First-principles data

Compound & Space group & System & Functional & Remark & Result \\
\hline
orthorhombic BaSi$_{2}$ & - & substitutional Ni impurity at the Si site (site 2 of 3), 1-in-16 replacement & r2SCAN meta-GGA & - & unit cell dimension a 8.760 Å; cell length b 6.752 Å; c lattice constant 11.84 Å; average distance from the impurity site to the 3 nearest atoms 2.376 Å; per-atom volume change ΔV/V$_{0}$ -1.290 % \\
Ba$_{2}$MnTe$_{3}$ & Pnma & substitutional S impurity at the Te site (site 3 of 3), 1-in-24 replacement & r2SCAN meta-GGA & not the ground state & unit cell dimension a 9.784 Å; cell length b 4.768 Å; c lattice constant 18.99 Å; average nearest-neighbor distance at the doped site 2.359 Å; per-atom volume change ΔV/V$_{0}$ -0.976 % \\
In$_{5}$Al$_{3}$P$_{3}$As$_{5}$ & Pm & substitutional Sb impurity at the As site (site 5 of 5), 1-in-10 replacement & r2SCAN meta-GGA & - & unit cell dimension a 7.206 Å; cell length b 4.161 Å; c lattice constant 13.67 Å; average distance from the impurity site to the 4 nearest atoms 2.683 Å; per-atom volume change ΔV/V$_{0}$ 1.563 % \\
Pd3In & Pm-3m & Zn substituting for In, 1 in 8 & r2SCAN meta-GGA & - & unit cell dimension a 3.984 Å; average distance from the impurity site to the 12 nearest atoms 2.780 Å; per-atom volume change ΔV/V$_{0}$ -1.097 % \\
Mg$_{5}$Sc$_{6}$Al & Cmmm & - & r2SCAN meta-GGA & - & unit cell dimension a 5.026 Å; cell length b 15.10 Å; c lattice constant 7.106 Å \\
Ti$_{4}$Ru$_{5}$Sn & P4/mmm & - & r2SCAN meta-GGA & - & unit cell dimension a 3.093 Å; c lattice constant 15.46 Å; density 9.152 g/cm^3; average distance from each atom to its closest neighbor 2.667 Å; closest atom–atom distance 2.651 Å \\
YZr$_{3}$Al$_{8}$ & P3m1 & substitutional vanadium impurity at the Zr site (next to 12 Al, 3 Y and 1 Zr), 1-in-9 replacement & GGA-PBEsol & - & unit cell dimension a 5.281 Å; c lattice constant 8.822 Å; average distance from the impurity site to the 16 nearest atoms 3.159 Å; per-atom volume change ΔV/V$_{0}$ -0.923 % \\
Al4Zr2C5 & R-3m & As substituting for Al (site 2 of 2), 1 in 12 & r2SCAN meta-GGA & - & unit cell dimension a 3.334 Å; c lattice constant 41.19 Å; average distance from the impurity site to the 4 nearest atoms 1.991 Å; per-atom volume change ΔV/V$_{0}$ -0.115 % \\